Computed values

Formula, Symmetry, Theory, Volume [Å³ per atom]
monoclinic BaCl₅La, #15, r²SCAN+rVV10, 27
tetragonal PtZr₂, #140, r2SCAN, 20
K2AgCuCl6, C2/m, r²SCAN+U+rVV10, 24
monoclinic Bi₂Cl₂MgMnS₄, #12, r2SCAN, 23
BaEuCd4, P6/mmm, r2SCAN, 30
cubic Ba₂InO₆Te, #225, r2SCAN, 15
tetragonal HfO₆TaTl, #102, r2SCAN, 13
monoclinic NOY₂, #15, r2SCAN, 14
ZrPd3, P63/mmc, r2SCAN, 16
tetragonal BaLa₅, #123, r2SCAN, 41
monoclinic AgS₄V₂, #12, r2SCAN, 18
monoclinic ordered PdSn₀.₇₅Ge₀.₂₅, #6, r2SCAN, 19
monoclinic AsBiInSr₂, #11, r²SCAN+rVV10, 31
orthorhombic Ce₂HfSe₅, #62, r2SCAN, 25
monoclinic Co₂F₆Fe, #12, r²SCAN+U, 12
AgPd2O4, C2/m, r2SCAN, 14